DFT results

[r2SCAN] Nb segregated to the coincidence interface between Mo(110) and Si-terminated 3C-SiC(111), lowest-energy site, one solute atom per 0.84 nm², 6:5 surface unit cell match, twist angle 19.5°, SiC strain 2.3% and 0.2% (remark: an idealized interface, with no sites tried inside the SiC): shortest Nb-C distance from the solute = 2.53 Å, shortest Nb-Si distance from the solute = 2.61 Å, shortest Nb-Mo distance from the solute = 2.65 Å, Bader charge of the Nb solute = 0.84 e, Voronoi volume of the Nb solute = 17.2 Å³